{"compound": "Hf2ZrAl3", "space_group": "Cmmm", "system": "cell parameters taken from Hf2ZrIn3", "method": "r2SCAN+rVV10", "D(E) averaged from about 0.2 eV below to about 0.2 eV above EF [states/eV per atom]": 0.701}
{"compound": "Sc2SeO", "space_group": "R-3m", "method": "hybrid DFT (HSE06)", "highest phonon frequency at q = 0 for the cell used in the calculation [1/cm]": 364.6}